First-principles data

Crystal, Symmetry, System, Theory, Remark, Result
CuPSe, Pnma, "Ni substituting for Cu, 1 in 8", PBEsol, -, density of states within about 0.4 eV of the Fermi level 0.292 states/eV per atom
luzonite AsCu3S4, -, "P_As center, sublattice concentration 1/4", r2SCAN+rVV10, "doubtful: the average over energy may be far from the value at the Fermi level itself, and can even change the other way", density of states within about 0.4 eV of the Fermi level 0.143 states/eV per atom
CNbV, Pnma, -, vdW-DF3-opt2, doubtful: it includes the strain energy of another functional's geometry, formation energy -0.49 eV per atom
Co5RhRu3, Fmm2, -, PBEsol+DMFT, -, largest lasting moment of a d shell in the paramagnet 0.813 μB; largest instantaneous moment of a d shell 1.661 μB; mass enhancement of the quasiparticles 1.858
AlFe2W, P4/mmm, "(110) surface plane, 12.1 Å thick film", HSEsol, -, work function 4.89 eV
Co4Fe3Mn5Si4, P-43m, -, PET-OMat-S (machine-learned potential), -, transverse speed of sound in a polycrystal 3.853 km/s; elastic Debye temperature 575.5 K
Ga6HfMo, P4/mmm, "neutral Ga_Mo center, periodic cell with 32 atoms", v2-sregTM, -, density of states within about 0.4 eV of the Fermi level 0.343 states/eV per atom
InNb2Ru3, P4/mmm, "neutral Ru_In center, periodic cell with 24 atoms", HSE06, -, density of states within about 0.4 eV of the Fermi level 0.584 states/eV per atom